## tetragonal lanthanum titanium rhodium antimonide (La$_{2}$TiRh$_{4}$Sb$_{3}$) [P$\bar{4}$m2]
DFT-r2SCAN results
mean Bader basin volume (La): 22.2 Å³
mean Bader basin volume (Ti): 12.1 Å³
mean Bader basin volume (Rh): 21.8 Å³
mean Bader basin volume (Sb): 22.5 Å³

## rhombohedral thallium protactinium bromide (TlPaBr$_{6}$) [R$\bar{3}$]
r2SCAN+rVV10 results
mean Bader basin volume (Tl): 32.9 Å³
mean Bader basin volume (Pa): 18.9 Å³
mean Bader basin volume (Br): 39.4 Å³